DFT results

compound; space group; system; functional; remark; result
Zr3AgZn2; P4/mmm; Hf substituting for Zr (13-fold site), 1 in 12; DFT (PBEsol); -; substitutional energy 0.14 eV
Zr4C2SbS; P-6m2, #187; Hf_Zr defect (site 1 of 2), 1 of 16 replaced; HSE06 hybrid DFT; -; electronic density of states near the Fermi level (within about 0.4 eV) 0.307 states/eV per atom
Sc3As2; Pnma, #62; neutral V_As defect (8-fold site), 40-atom host supercell, As-rich regime; PET-OMat-S (machine-learned potential); -; formation energy E_f 3.91 eV
Mo8Ru; I4/mmm; -; r2SCAN meta-GGA; -; electronic density of states near the Fermi level (within about 0.2 eV) 0.876 states/eV per atom
haradaite (VSrSi2O7); -; P_O defect (site 4 of 4), 1 of 28 replaced; WC; -; "net magnetic moment of the simulation cell (spin only) 3 Bohr magnetons; largest local magnetic moment (spin contribution) 1.005 Bohr magnetons"
Ru2MoHf3; P4/mmm, #123; -; r2SCAN meta-GGA; -; mean atomic volume 17.3 Å3/atom
Mo2Nb3; I4/mmm, #139; -; DFT (PBEsol); -; electronic density of states near the Fermi level (within about 0.4 eV) 0.784 states/eV per atom
(11-20) Ni3Co surface; R-3m, #166; 3.7 Å thin film; HSE06 hybrid DFT; doubtful: it includes the strain energy of another functional's geometry; γ_surf 1.68 J/m²
CuLaBaSe3; Pnma, #62; Ca_La defect, 1 of 8 replaced; GAM; doubtful: it includes the strain energy of another functional's geometry; substitutional energy 1.61 eV
Al4ScN5; Cm, #8; C_N defect (site 4 of 5), 1 of 15 replaced; mTASK; -; "net magnetic moment of the simulation cell (spin only) 1 Bohr magnetons; largest local magnetic moment (spin contribution) 0.391 Bohr magnetons"
(11-20) CoRh2Ru surface; R-3m, #166; 4.0 Å thin film; DFT (PBEsol); -; magnetic moment per atom 0.47 Bohr magnetons per atom
AuMoZr2; P4/mmm, #123; neutral Mo_Zr defect, cell size N_atoms = 32; DFT (PBEsol); -; electronic density of states near the Fermi level (within about 0.4 eV) 0.791 states/eV per atom
SnGeSe4; -; Bi_Sn defect in a sheet, 1 of 4 replaced; revTPSS; doubtful: it includes the strain energy of another functional's geometry; substitutional energy 0.91 eV
PdRuLa2; Fm-3m, #225; neutral Ru_La defect, cell size N_atoms = 32; WC; -; electronic density of states near the Fermi level (within about 0.4 eV) 0.709 states/eV per atom
Ga6Cu2As3PTe4; Fmm2, #42; -; HSE06 hybrid DFT; -; calculated VBM–CBM gap 0.98 eV
ReVW2S8; Pmm2, #25; As_S defect (site 4 of 4), 1 of 16 replaced; r²SCAN+D3(BJ); -; "calculated widest band gap in the vicinity of the Fermi level 0.553 eV; calculated energy separation between the highest filled and lowest empty states 0.000 eV"